DFT results

* Mg4P6ON12 (I-43m), (110) facet, outermost layer half a layer of P, subsurface 2 N: r2SCAN meta-GGA energy of occupied surface states above the valence band maximum 1.30 eV, lowest empty surface level below the bottom of the conduction band 1.92 eV, average surface stress (fxx + fyy)/2 (positive in tension) 5.1 N/m